Formula  Space group  System  lab value  Method  Remark  Result
WCo5  P-62m  (10-10) surface, 15.1 Å film  -  r²SCAN  doubtful  surface energy γ 2.69 J/m2
TlCuMnSe2  I-4m2  Bi substituting for Mn, 1 in 5  -  GAM  not the ground state  net spin magnetisation per cell 19 Bohr magnetons; largest atomic spin magnetic moment 4.260 Bohr magnetons
Ti3W4  R-3m  -  -  r²SCAN+SOC  -  formation energy per atom 0.00 eV per atom
ordered Cs0.875Na0.125Te  Cm  -  -  PET-OMat-S+D3(BJ) (machine-learned potential)  -  bulk elastic modulus 13 GPa
UFe8Al4  C2/m  neutral vacant iron site (site 1 of 2), 26-atom supercell, referenced to the pure elements  -  PET-OMat-S (machine-learned potential)  -  formation enthalpy 1.81 eV
Hf2ZrS3Se3  Cm  -  -  HSE06+D3  -  theoretical VBM–CBM gap 1.30 eV
BaGa(100) surface  I4/mmm  14.6 Å slab  -  r²SCAN+D4+SOC  -  DOS near E_F (about ±0.2 eV) 0.954 states/eV per atom
InGaSe2  Pmn21  -  -  mBJ  doubtful: the k-points may have missed a band edge, or a crossing of bands  theoretical largest energy gap near the Fermi level 1.423 eV; theoretical HOMO-LUMO gap 1.423 eV
K2Ag2GeSe4(001) surface  Fddd  10.7 Å slab  bulk K2Ag2GeSe4 (orthorhombic): band gap = 2.0 eV  rSCAN  -  theoretical VBM–CBM gap 1.91 eV
Hf2IrSi2  Immm  (100) surface, 5.6 Å film  -  GGA-PBEsol  -  surface energy γ 2.65 J/m2
Ti2TaGe6(001) surface  C222  6.7 Å slab  -  PBEsol+DMFT  -  maximum long-time d-shell magnetic moment in the paramagnetic phase 0.272 Bohr magnetons; largest unscreened (instantaneous) d-shell local moment 1.663 Bohr magnetons; quasi-particle mass in units of the bare band mass 1.126
ThCr2Si2-type SrRh2As2  -  antimony substitutional on arsenic, sublattice concentration 1/10  -  MACE-MPA-0 (machine-learned potential)  -  ΔE_sub 0.30 eV
ZrTiCu  I4mm  (100) surface, 9.2 Å film  -  LDA  -  DOS near E_F (about ±0.2 eV) 1.270 states/eV per atom
ordered Ge2.5Si1.5C3  Cm  phosphorus substitutional on germanium (site 4 of 5), sublattice concentration 1/15  -  r²SCAN  -  DOS near E_F (about ±0.4 eV) 0.134 states/eV per atom
La4PoTe3  Pm-3m  -  -  BEEF-vdW  -  DOS near E_F (about ±0.4 eV) 0.948 states/eV per atom; mixing energy relative to LaPo and LaTe in the Fm-3m structure 6.309 meV/atom
Hf5Ru6Sn  Immm  -  -  GGA-PBEsol  -  DOS near E_F (about ±0.4 eV) 0.220 states/eV per atom
Cu2InSn(100) surface  Pmmn  8.1 Å slab  -  LDA  doubtful  DOS near E_F (about ±0.2 eV) 0.465 states/eV per atom
HfTaN2  P-3m1  -  -  PET-MAD-S 1.6 (machine-learned potential)  -  formation energy per atom -1.29 eV per atom
Hf5In3  -  (110) film, about 11 Å thick ({100} on the underlying cubic axes), with Ga for the outermost In  -  GGA-PBEsol  -  DOS near E_F (about ±0.2 eV) 1.011 states/eV per atom
Hf2VPd9  P4/mmm  -  -  GGA-PBEsol  -  lattice parameter a 3.924 Å; c-axis length 11.74 Å
TaAuAg(110) surface  P4/nmm  6.0 Å slab  -  r²SCAN+SOC  -  E_vac − E_F 4.53 eV
SrCo2Ga2  P4/nmm  -  -  MACE-MPA-0 (machine-learned potential)  -  formation energy per atom -0.16 eV per atom
ZrNb2N  P4/nmm  (100) surface, 8.2 Å film  -  r²SCAN+SOC  -  surface energy γ 2.42 J/m2
Ru6CoRhAl8  Cmmm  -  -  PET-OMat-S (machine-learned potential)  -  bulk elastic modulus 191 GPa